DFT results

Q: What does PBE give for LuScO₃ in P3m1, No. 156?
A: The density is 7.404 g/cm³, the mean distance to the nearest neighbour is 2.159 Å, the lattice constant a is 3.484 Å, the lattice constant c is 5.715 Å and the mean distance from Sc to its 7 nearest neighbours is 2.270 Å.

Q: What does PBE+U give for RuFeBi₂O₆ in R3, No. 146 ((1,1) superlattice) (remark: doubtful: the average over energy may be far from the value at the Fermi level itself, and can even change the other way)?
A: The density of states within about 0.4 eV of the Fermi level is 0.373 states/eV per atom.

Task: estimate the HSE03 result for a sheet of MnBi2Te4.
Answer: theoretical band gap 1.32 eV

Task: estimate the PW91 result for a 2D form of BiSnSbTe₄ (two monolayers stacked with a 180° twist, tellurium above antimony) (remark: doubtful).
Answer: electron affinity 4.39 eV

Task: estimate the PBE result for IrCo₃ in P6₃/mmc, No. 194.
Answer: density of states within about 0.4 eV of the Fermi level 1.272 states/eV per atom, spin polarisation near the Fermi level -6.96 % and largest spin moment on one atom 1.501 μB

Task: estimate the rev-vdW-DF2 result for ReMoS₂TeSe in Pm, No. 6 ((2,2) superlattice).
Answer: formation energy -0.44 eV per atom

Task: estimate the r²SCAN result for C15 CaAl2 in Fd-3m.
Answer: lattice constant a 7.980 Å, density 2.458 g/cm³, mean distance to the nearest neighbour 2.984 Å and mean distance from Al to its 6 nearest neighbours 2.821 Å
When CaAl2 (Fd-3m) is measured, a = 8.04 Å (C15 (Cu2Mg type), diffraction) and the density is 2.405 g/cm³ (X-ray density).

Task: estimate the PBEsol result for V₂MoHfO₈ in C222, No. 21 ((2,2) superlattice).
Answer: magnetic moment 0.29 μB per atom

Q: What does r²SCAN give for CdLaLiSbAs in Pmmm, No. 47 ((2,2) superlattice)?
A: The density is 6.262 g/cm³, the mean distance to the nearest neighbour is 2.907 Å, the lattice constant a is 4.218 Å, the lattice constant b is 6.683 Å, the lattice constant c is 17.12 Å and the mean distance from As to its 5 nearest neighbours is 2.834 Å.

Task: estimate the PBE+D3(BJ) result for a sheet of BiSbSe2Te (two layers, turned 180°, Se over Te).
Answer: electron affinity 4.67 eV

Q: What does r²SCAN+rVV10 give for Mo₂WNbC₂Si₂ in P3m1, No. 156 ((1,1) superlattice)?
A: The theoretical band gap is 0.00 eV.

Task: estimate the rev-vdW-DF2 result for Be₄IBr₆Cl in Pm, No. 6 ((1,1) superlattice).
Answer: volume 26.7 Å³ per atom

Task: estimate the PBEsol result for Pb₄GeCSn₂ in P4̄m2, No. 115 ((1,1) superlattice).
Answer: density of states within about 0.4 eV of the Fermi level 0.378 states/eV per atom

Task: estimate the PBE+D3(BJ) result for a 2D form of BiSbSe₃ (parallel-stacked bilayer, Se on top of Sb).
Answer: binding energy of the two layers 0.344 J/m²

Q: What does PET-OMAD-S (machine-learned potential) give for zinc-blende AlP?
A: The volume is 20.5 Å³ per atom.

Q: What does r²SCAN+rVV10 give for ordered Zr₀.₅Ti₀.₅S₂ in P3̄m1, No. 164 (remark: doubtful: it includes the strain energy of another functional's geometry)?
A: The formation energy is -1.69 eV per atom.

Q: What does PET-OMat-S (machine-learned potential) give for FePt2Ni in Pmmm?
A: The formation energy is -0.20 eV per atom.

Q: What does PET-OMAD-S (machine-learned potential) give for NbSb2 in C2/m?
A: The formation energy is -0.33 eV per atom.

Task: estimate the RPBE result for MoZr₂ in Fmmm, No. 69 (remark: doubtful: it includes the strain energy of another functional's geometry).
Answer: formation energy 0.08 eV per atom

Q: What does PBE give for PtTeSe in P3m1?
A: The density of states within about 0.4 eV of the Fermi level is 0.316 states/eV per atom.

Task: estimate the PET-OMat-S (machine-learned potential) result for ordered Hg₀.₅Mg₀.₅S in P6₃mc, No. 186.
Answer: formation energy -0.76 eV per atom

Task: estimate the PBE+D3(BJ) result for a sheet of PtSSe (two layers, parallel, S over Pt) (remark: doubtful).
Answer: ionization energy 4.90 eV

Q: What does LDA give for a 2D form of SbGaSe₂S (two monolayers stacked with a 180° twist, selenium above sulfur)?
A: The binding energy of the two layers is 0.111 J/m².

Task: estimate the LDA result for W₂Ta₂Se₇S in Cm, No. 8 ((1,1) superlattice) (remark: doubtful).
Answer: density of states within about 0.4 eV of the Fermi level 0.359 states/eV per atom